Simulation summary

Task: estimate the DFT-PBEsol result for the (100) face of Bi₂NbVO₈ (I-4m2, No. 119) (11.1 Å thick layer).
Answer: electron affinity 4.77 eV

Task: estimate the MS2 result for a (0001) slab of Rh (thickness: approx. 11 Å).
Answer: calculated band gap 0.00 eV

Task: estimate the hybrid DFT (HSE06) result for the neutral aluminum vacancy in In₂AlSbAs₂ (I-4m2, No. 119) (-3% biaxial strain in the (001) plane of the ordered structure, 30-atom supercell).
Answer: net spin moment of the cell 1 μB and largest spin moment on one atom 0.078 μB

Q: What does DFT-PBE give for the (100) surface of HfTiO4 (P-421m) (4.7 Å film)?
A: The ionization energy is 7.82 eV.

Q: What does DFT-PBE give for the (100) face of Zn₅S₄Te (I-4m2, No. 119) (3.9 Å thick layer) (remark: doubtful: the cells may differ in a second way, such as a distortion that only some of them made, so their differences needn't come from the stated change)?
A: The calculated band gap is 1.80 eV.

Task: estimate the DFT (r2SCAN) result for the (11-20) face of Be₃CdS₃Se (R3m, No. 160) (3.6 Å thick layer).
Answer: ionization energy 6.71 eV

Q: What does DFT (r2SCAN) give for a neutral copper interstitial in chalcopyrite CuInSe₂ (I-42d, No. 122) (vs. pure elements, 32 atoms/cell)?
A: The formation energy is 1.95 eV.

As measured, the (001) surface of KCl (Fm-3m) has a surface energy of 0.11 J/m² (single crystal, (001) face, 298 K, in air, cleavage).
Q: What does PET-OMAD-S (machine-learned potential) give for the (001) face of rock-salt KCl (Fm-3m, No. 225) (15.6 Å thick layer)?
A: The surface energy is 0.13 J/m2.

Experimentally, Al2O3 (phase not stated) has a mean surface energy of 0.905 J/m² (polycrystal).
Task: estimate the DFT (LDA) result for the (100) face of θ-Al₂O₃ (C2/m, No. 12) (11.6 Å thick layer) (remark: doubtful: it includes the strain energy of another functional's geometry).
Answer: surface energy 0.95 J/m2

Q: What does DFT-PBE give for the neutral nitrogen interstitial in α-Zr (P6₃/mmc, No. 194) (vs. pure elements, 36 atoms/cell)?
A: The formation energy is -3.74 eV.

Task: estimate the DFT (r2SCAN) result for AgSe₃ (Im-3m, No. 229).
Answer: calculated band gap 0.00 eV

Q: What does PBE0 give for GeSc2Te4 (I-4m2)?
A: The calculated band gap is 1.40 eV.

Q: What does DFT (r2SCAN) give for the neutral niobium vacancy in VTaNbC₃ (P3m1, No. 156) (vs. pure elements, 24 atoms/cell)?
A: The formation energy is 4.33 eV.

Task: estimate the HSE06@PBE result for the (100) face of alpha-CdSO₄ (13.2 Å thick layer).
Answer: ionization energy 8.98 eV

Q: What does vdW-DF-cx give for N substituting for O (site 3 of 3) in Ge3SiO8 (Cmmm) (1 in 16)?
A: The net spin moment of the cell is 1 μB and the largest spin moment on one atom is 0.788 μB.

Task: estimate the DFT-PBEsol result for the neutral iodine vacancy in gamma-CuI (F-43m, No. 216) (32-atom host supercell, Cu-rich regime).
Answer: formation energy 2.09 eV

Task: estimate the PBE0 result for GeSiO₄ (C2, No. 5).
Answer: calculated widest gap near the Fermi level 6.902 eV and calculated gap between filled and empty levels 6.902 eV

Q: What does DFT-PBEsol give for W₃Pd₃Si₂Ge (P-6, No. 174)?
A: The formation energy is -0.14 eV/atom.

When NiMn (Pm-3m) is measured, a = 2.97 Å (β, cubic, powder, precipitate isolated from aged Fe-Ni-Mn martensite, X-ray diffraction).
Q: What does DFT-PBEsol give for B2 NiMn (Pm-3m)?
A: The lattice constant a is 2.870 Å, the density is 7.982 g/cm³, the mean distance to the nearest neighbour is 2.485 Å and the mean distance from Ni to its 8 nearest neighbours is 2.485 Å.

Q: What does PBE+D3(BJ) give for Bi₂Sb₂Se₃Te₃ (Pm, No. 6) (remark: doubtful: the gap is so narrow that the bands may be inverted)?
A: The hole mass (harmonic mean over directions) is 0.149 m_e.

Experiment gives Cu (Fm-3m) a mean surface energy of 1.65 J/m² (solid-vapour).
Q: What does PBE+D4 give for the (0001) face of 4H-Cu (14.7 Å thick layer) (remark: doubtful: it includes the strain energy of another functional's geometry)?
A: The surface energy is 1.94 J/m2.

Q: What does DFT-PBEsol give for the (110) face of PdAsSe (P2₁3, No. 198) (4.3 Å thick layer)?
A: The surface energy is 0.78 J/m2.

Q: What does DFT-PBEsol give for the (11-20) face of Ga₂InSb₃ (P3m1, No. 156) (8.8 Å thick layer)?
A: The surface energy is 0.47 J/m2.

Task: estimate the PET-OMat-S (machine-learned potential) result for Hf₂S (P6₃/mmc, No. 194).
Answer: volume 19.5 Å³/atom

Q: What does DFT-PBEsol give for selenium-site bismuth (6-fold site) in a sheet of LiSbSe₂ (1 in every 16 substituted)?
A: The lattice constant a is 3.965 Å, the height between the outermost atoms is 8.932 Å, the mean distance from the doped site to its 6 nearest neighbours is 2.994 Å and the change in area per atom is 0.104 %.

Task: estimate the DFT-PBEsol result for Ca2Ti2MnO8 (C2/m).
Answer: largest spin moment on one atom 2.390 μB

Task: estimate the vdW-DF-cx result for the (001) face of Fe₃Ni₂ (Immm, No. 71) (6.7 Å thick layer).
Answer: calculated band gap 0.00 eV

Q: What does HSE06@PBE give for a (101) slab of ZrO₂ (roughly 15 Å in thickness, outermost O sites occupied by S)?
A: The calculated smallest direct gap is 3.540 eV.

Q: What does DFT (LDA) give for the (100) face of γ-TiCu (7.8 Å thick layer)?
A: The calculated band gap is 0.00 eV.

Q: What does optB88-vdW give for a freestanding sheet of β-CdH₂O₂ (2L)?
A: The ionization energy is 4.59 eV.

Q: What does r2SCAN+D3(BJ)-ATM give for Ti3F6Br4Cl2 (C2/m) (remark: doubtful: the cell and its end members may not have kept one structure)?
A: The energy of mixing from TiF2Cl2 and TiF2Br2 in the Cmmm structure is 0.047 meV/atom.

Q: What does PBEsol+D3 give for a neutral Zn vacancy (site 2 of 2) in MgZn3O4 (I-42m) (32-atom cell)?
A: The net spin moment of the cell is 2 μB and the largest spin moment on one atom is 0.409 μB.